Simulation summary

## Cs2AuAlH6 (space group Cm)
PET-OMat-S (machine-learned potential) results
lowest q = 0 optical phonon frequency ν$_{opt}$ (minus sign if imaginary): 29.86 cm^-1

## YInP$_2$O$_8$ (space group I-4m2, no. 119)
r²SCAN results
polycrystalline P-wave velocity: 7.150 km s⁻¹
S-wave velocity of the polycrystalline material: 3.751 km s⁻¹
elastic Debye temperature θ$_D$: 553.4 K

## Cu$_3$Te$_2$ (space group P-3m1, no. 164)
HSE results
formation enthalpy: -0.09 eV/atom

## Nb2Pb (space group I4/mmm)
GGA-PBEsol results
elastic Debye temperature θ$_D$: 326.2 K

## Ag$_3$Co$_3$Se$_5$S (space group Cm, no. 8)
B3PW91 results
remark: doubtful: it includes the strain energy of another functional's geometry
mixing enthalpy with respect to R-3m AgCoS$_2$ and R-3m AgCoSe$_2$: 6.353 meV/atom

## ZrMoSe$_3$Te (space group P3m1, no. 156)
r2SCAN+rVV10 results
electronic density of states near the Fermi level (within about 0.2 eV): 0.341 states/eV per atom

## Ba$_2$CdH$_6$ (space group P-3m1, no. 164)
SevenNet-0 (machine-learned potential) results
cell volume per atom: 14.7 Å³/atom

## Ag$_2$SnPbBr$_6$ (space group Cm, no. 8)
r2SCAN+rVV10 results
calculated energy band gap: 2.68 eV

## GaAl$_2$As$_2$Sb (space group I-4m2, no. 119)
GGA-PBEsol results
bulk elastic modulus: 64 GPa

## Tl$_2$Ga$_2$S$_3$Te (space group P3m1, no. 156), at 0.5 GPa
MACE-MPA-0+D3(BJ) (machine-learned potential) results
cell volume per atom: 26.8 Å³/atom

## Pt$_2$CoAl$_3$ (space group P4/mmm, no. 123), -0.75% uniaxial strain along [110]
r²SCAN results
unit-cell edge length a: 2.819 Å
c-axis length: 10.04 Å
ρ: 11.02 g cm⁻³
average nearest-neighbour interatomic distance: 2.561 Å
distance from cobalt to the closest atom in its first coordination shell: 2.454 Å
distance from Co to its farthest first-shell neighbor: 2.465 Å

## Cu$_2$Ga$_2$TeS$_3$ (space group C2, no. 5)
HSE12s results
calculated energy band gap: 2.08 eV